Simulation summary

Formula	Space group	System	Theory	Remark	Defect formation enthalpy ΔHf [eV]
Nb6AlGa	Pm-3	neutral Al-on-Ga antisite, 32-atom cell, from the pure elements	r2SCAN+rVV10+SOC	doubtful: it includes the strain energy of another functional's geometry	0.1
Hf₂ZrSe₃Te₃	#156	neutral zirconium vacancy defect (VZr), 36-atom cell, from the pure elements	PBE+D3(BJ)	-	4.9